1. Ni solute at the Σ9 (221)[1-10] STGB in fcc Rh, substitutional solute on the Rh site, 4.62 atoms nm⁻²: r2SCAN (remark: the functionals differ on the solute's moment) μ(Ni solute) 0.83 μB